Simulation summary

DFT (PBEsol) run on NiRu (110) surface (No. 123), 7.2 Å thick layer finished: WF = 5.1 eV
optB88-vdW run on MoRuN2 (P63/mmc), (11-20) surface, 7.1 Å film finished: WF = 5.0 eV
PBE+D4 run on C, N substituting for C in a sheet, 1 in 32 finished: WF = 3.4 eV
DFT (PBEsol) run on YRh2Si2 (I4/mmm), (100) surface, 8.0 Å film finished: WF = 4.3 eV
DFT (PBE) run on ordered Hf₀.₂₅Zr₀.₂₅Ti₀.₅N (11-20) surface (No. 166), 6.3 Å thick layer finished: WF = 3.1 eV
rev-vdW-DF2 run on GeSb₂SeTe₃ (No. 160), isolated sheet, 2 monolayers (remark: doubtful) finished: WF = 4.3 eV
DFT (PBEsol) run on CaAlSi, (11-20) film, about 10 Å thick (on the ordered crystal's own axes) finished: WF = 4.1 eV
DFT (PBE) run on Pd2AgSn2 (P3m1), (11-20) surface, 4.4 Å film finished: WF = 4.5 eV